DFT results

Task: estimate the r2SCAN+rVV10 result for a loss peak (mostly the O-H stretch of weakly hydrogen-bonded OH bonded to Si; the higher in wavenumber of 2 such) in the infrared difference spectrum (after less before, reacting groups only, field normal to the surface, 20 cm-1 line width) of the step O-SiMe3* + ZrCl4 → O-ZrCl3* + SiMe3Cl (earlier: SiMe3(NMe2) binds at O-H and loses NMe2 as HNMe2) on hydroxylated (101) face of α-cristobalite SiO₂ with 4.9 OH nm⁻² present as single silanols (1.6 nm² supercell) (remark: not checked against measurements; the product may have lower forms).
Answer: infrared intensity lost (per cell, as that of one line of the same height) 1.2 km/mol